amorphous InGaZnO4 with a low mass density of 5.53 g cm⁻³, O atom (bonded to 1 Ga and 3 Zn at 1.88 to 2.07 Å), quenched structure 4, no defects / r2SCAN meta-GGA (remark: such values missed their lab check; a learned potential made the glass) / electric quadrupole coupling constant C_Q of the O-17 nucleus: -2.60 MHz / quadrupolar asymmetry: 0.74
RuO(hfac) adsorbed on Ru(0001), hfac: hexafluoroacetylacetonate / r2SCAN+rVV10//rev-vdW-DF2 (remark: the same calculation in rev-vdW-DF2 missed its lab check) / formation energy with Ru(s), H2O(g), CH4(g), HF(g) and H2(g) as reference species: 9.01 eV
silicon nitride wet-etch step in which water, aided by H3PO4, cleaves the Si-N bond of the model cluster Si(NH2)3-N(SiH3)2 in aqueous solution, 3 added explicit waters, c(etchant) = 1 mol/L, along the associative path / LC-ωPBE-D3(BJ)/SMD//B3LYP-D4 (remark: this method missed its lab check) / Gibbs energy of the fourth transition state relative to the separated reactants (Si-O forms and H transfer, 25 °C): -18.2 kJ/mol / ΔG(INT4) vs. separated reactants (adduct, 25 °C): -92.7 kJ/mol / free energy of the fifth transition state (hydrogen transfer) with respect to the isolated reactants at 25 °C: -58.4 kJ/mol / relative Gibbs energy of intermediate 5 (adduct, 25 °C, separated reactants = 0): -63.6 kJ/mol / Gibbs free energy of TS6 (Si-N bond cleavage) relative to the separated reactants at 25 °C: -29.8 kJ/mol / Gibbs free energy of the product complex relative to the separated reactants at 25 °C: -93.8 kJ/mol
clean C54-TiSi2(001), surface Si atom (bonded to 4 Ti and 3 Si, and to Si of the adsorbate; level with the adsorbate-free surface's top heavy atom) beside reacted SiH2(NHtBu)2 (split into C8H21N2Si (on Si and Ti) and H (on Si)), coverage 0.64 × 10¹⁴ cm⁻² / r2SCAN ΔSCF on r2SCAN+rVV10 geometries (remark: its lab check passed, but had no case like this; the thin slab distorts; the surface is metastable, as it has a lower form; other products may be lower) / Si 2p3/2 BE (vs. E_F, one-point calibration to experiment): 99.22 eV / XPS chemical shift of Si 2p3/2 from the substrate component: 0.24 eV / initial-state Si 2p3/2 chemical shift referenced to the substrate signal: 0.24 eV / final-state contribution to the Si 2p3/2 core-level shift relative to the substrate peak: 0.00 eV
AlH3(N(CH3)3) adsorbed on Al/Ni-terminated NiAl(110) precovered with 8.5 CO per nm², 0.94 nm² cell / r2SCAN+rVV10//rev-vdW-DF2 (remark: the same calculation in rev-vdW-DF2 missed its lab check on clean surfaces) / chemisorption or physisorption energy (negative if bound): -1.06 eV / change in adsorption energy relative to the clean surface (positive = weaker binding): 1.28 eV
elementary step Al(CH3)2* + Ti(CH3)Cl3* → Al(CH3)2Cl* + Ti(CH3)Cl2* on the Al-terminated (110) surface of γ-TiAl / optB88-vdW//rev-vdW-DF2 (remark: the same calculation in rev-vdW-DF2 missed its lab check; only an estimate, as no saddle converged) / E_a relative to separately adsorbed reactants: 0.43 eV
gas-phase dissociation CH3CF=CH2⁺ → CH3CCH2 + F⁺, parent molecule: 2-fluoropropene / ωB97M-V//ωB97X-D3(BJ) (remark: not checked against measurements) / ΔE of dissociation at 0 K: 13.41 eV
RuNbP in Pnma, r2SCAN cell and atomic positions, with c > a > b / r2SCAN with spin–orbit coupling / Sharvin conductance per unit area through the (001) plane: 0.130 ×10¹⁵ S/m² / Sharvin conductance per unit area through the (100) plane: 0.187 ×10¹⁵ S/m² / Sharvin conductance per unit area through the (010) plane: 0.203 ×10¹⁵ S/m² / Sharvin conductance per unit area through the (110) plane: 0.207 ×10¹⁵ S/m² / Sharvin conductance per unit area through the (101) plane: 0.169 ×10¹⁵ S/m² / Sharvin conductance per unit area through the (011) plane: 0.195 ×10¹⁵ S/m²
a-Al2O3 slab with 7.2 surface OH per nm², reaction [C2H5O]* + HfCl4 → Cl* + [C2H5O]HfCl3 at a full inhibitor layer of ethanol (bound by EtOH + OH* → C2H5O* + H2O; 5.4 per nm²), supercell area 1.11 nm², p_gas = 10 Pa / transition-state theory on r2SCAN+rVV10 (remark: not checked against measurements; from a constrained structure, not a true saddle; one patch of a glass that a learned potential made; the slab has a lower form; with estimated vibrations) / log10(r_net / s⁻¹) per site at 150 °C, competing reactions neglected: 4.1 / log10(r_net / s⁻¹) per site at 250 °C, competing reactions neglected: 3.7 / log10(r_net / s⁻¹) per site at 350 °C, competing reactions neglected: 3.2
pristine bixbyite-type In2O3(111), surface In atom (bonded to 4 O, and to Cl of the adsorbate; 0.9 Å below the adsorbate-free surface's top heavy atom; one of 2 alike) beside the adsorbed product of the step MoO2Cl2 → MoO2Cl* + Cl*, coverage 0.56 × 10¹⁴ cm⁻² / r2SCAN ΔSCF on r2SCAN+rVV10 geometries (remark: its lab check passed, but had no case like this; its calibration, in a metal, may not carry over; the product may have lower forms) / In 3d5/2 core ionization energy (relative to the vacuum level of the surface with no adsorbate, calibrated using one experimental peak): 449.86 eV
gaseous MnCl(CO), name: carbonylchloromanganese / PBE0-D3(BJ)//ωB97X-D3(BJ) (remark: not checked against measurements) / IP_vert: 7.76 eV / AIE: 7.28 eV / EA_v: 0.98 eV
bare W(110), C atom (in C8H13Pt; bonded to H and 2 C) of reacted Pt(MeCp)Me3 (split into C8H13Pt (on W) and CH3 (on W)), coverage 0.88 per nm² / RPBE ΔSCF on r2SCAN+rVV10 geometries (remark: not checked against measurements; other products may be lower) / core-level C 1s binding-energy shift (relative to C bonded to H, 2 C and Pt in gaseous Pt(MeCp)Me3, 1.41, 1.43 and 2.33 Å from its heavy neighbours, after adding the adsorbate-free surface's work function): -1.84 eV
reaction NO* → N* + O* on Mo/N-terminated β-Mo2N(001) / harmonic transition-state theory on rev-vdW-DF2 (remark: this method missed its lab check on barriers) / lg(k_fwd/s⁻¹) at 200 °C: 10.1 / lg(k_fwd/s⁻¹) at 300 °C: 10.7 / lg(k_fwd/s⁻¹) at 400 °C: 11.1 / log10 of the reverse rate constant in s⁻¹ at 300 °C, per site at unit coverages: -6.0
3-atom indium nucleus on the clean MgO(100) surface, without surface reaction / rev-vdW-DF2 (remark: the same calculation in r2SCAN+rVV10 missed its lab check) / energy of the heaped or upright form less the flat-lying form: 0.28 eV
gaseous SiO(OH), name: hydroxooxosilicon / CCSD(T)//ωB97X-D3(BJ) (remark: not checked against measurements) / IP_vert: 10.07 eV / AIE: 9.09 eV / EA_v: 2.24 eV / adiabatic EA: 2.60 eV / anion VDE: 2.96 eV
Mo3Si in Pm-3n, free-standing 0.55 nm diameter [100] nanowire, 8 atoms per repeat, as Mo6Si2, 300 K, current along the wire / PBEsol on rescaled r2SCAN geometries (remark: not checked against measurements; very sensitive to the Fermi level) / Sharvin conductance: 2.03 G₀ / specific ballistic conductance G_b/A: 0.667 ×10¹⁵ S/m² / (G_bal/A)/(G_bal/A)_bulk: 0.823 / ratio of electrical conductivity to that of the bulk for a common constant relaxation time: 0.707 / majority-spin fraction of the ballistic conductance: 49 %